Calculations on InHfRuO6 (P42nm) with HSE yield a computed least direct gap of 2.19 eV.

Calculations on NiIn10S10 (nickel indium sulfide) (Pbam) with r²SCAN yield a computed least direct gap of 0.15 eV.

Calculations on CdF2·H2O (Cmc21) with HSE yield a computed least direct gap of 5.55 eV and a computed band gap with spin-orbit coupling of 5.33 eV.

Calculations on TlPuBr4 (thallium plutonium bromide) (C2/m) with HSE yield a computed least direct gap of 2.91 eV.

With HSE, we obtain for Cd3PCl3 (P-3m1) a computed least direct gap of 3.07 eV and a computed band gap with spin-orbit coupling of 2.92 eV. In experiments on Cd3PCl3 (phase not stated), the optical gap is 2.7 eV (UV-visible absorption).

With HSE, we obtain for CoUS3 (cobalt uranium sulfide) (Pnma) a computed least direct gap of 0.67 eV.

With HSE, we obtain for LaSb3S6 (P21/m) a computed least direct gap of 1.61 eV, a computed band gap with spin-orbit coupling of 1.52 eV and a computed least direct gap with spin-orbit coupling of 1.57 eV.

Calculations on Hg2PBr (Pmma) with HSE yield a computed least direct gap of 1.95 eV, a computed band gap with spin-orbit coupling of 1.98 eV and a computed least direct gap with spin-orbit coupling of 2.01 eV.

With HSE, we obtain for CsRb4CuP2 (cesium rubidium copper phosphide) (P63/mmc) a computed least direct gap of 1.09 eV and a computed band gap with spin-orbit coupling of 0.87 eV.

Calculations on KAgS2 (potassium silver sulfide) (C2/c) with r2SCAN+rVV10 yield a computed least direct gap of 1.66 eV.

With r²SCAN, we obtain for Cu7P12S9Br7 (P63mc) a computed least direct gap of 1.87 eV.

With HSE, we obtain for Sr3SbBr3 (Pm-3m) a computed least direct gap of 2.24 eV, a computed band gap with spin-orbit coupling of 2.07 eV and a computed least direct gap with spin-orbit coupling of 2.07 eV.